DFT results

r2SCAN predicts that Ge3Si2C (space group P3m1, No. 156) ((10-10) biaxial strain, ε = -0.5%) has a frequency of the lowest Γ-point optical mode (negative values denote imaginary frequencies) of 75.52 cm-1.